Calculated properties

With PBE+D3(BJ), we obtain for monoclinic WTaS₃Se [Pm] a theoretical band gap of 0.00 eV.